## rhombohedral PtMgO₃ (R3̄), temperature: 300
Boltzmann equation in r2SCAN results
mean κ_lat at T = 300 K obtained by solving the phonon Boltzmann equation with r2SCAN force constants: 21.09 W/(m K)
smallest eigenvalue of the κL tensor at 300 K (r2SCAN-BTE): 13.73 W/(m K)
lattice thermal conductivity anisotropy ratio κ_max/κ_min at 300 K (BTE, r2SCAN): 1.80
mean phonon Γ/ω at 300 K (r2SCAN BTE): 0.83 %
wave-like tunneling fraction of the lattice thermal conductivity at 300 K from the Boltzmann transport equation with r2SCAN: 0.98 %